rutile germania (P4$_{2}$/mnm), Pt on the Ge site (Pt$_{\mathrm{Ge}}$); DD-RSH-CAM; emission width at 300 K (electron capture at charge +1) 0.67 eV
amorphous indium-zinc oxide (1:2 In:Zn), O atom (bonded to 2 In and 2 Zn; 2.91 Å from the defect) at interstitial H (charge -1; as a hydroxyl; nearest metals Zn at 2.2 Å, Zn at 2.2 Å, Zn at 2.6 Å, In at 2.7 Å and In at 2.9 Å); r²SCAN (remark: not checked against measurements; a learned potential made the glass; it may ionize in a larger cell; metals trap two of the electrons, and in HSE06 such forms are almost never as stable as charge +1; without the cell's charged background, about 0.2 eV higher per unit of positive charge; with the core hole its sign may differ); initial-state O 1s binding-energy shift (relative to its element's mean in the defect-free film) 0.16 eV; initial-state O 1s binding-energy shift (relative to the same atom without the defect) 0.07 eV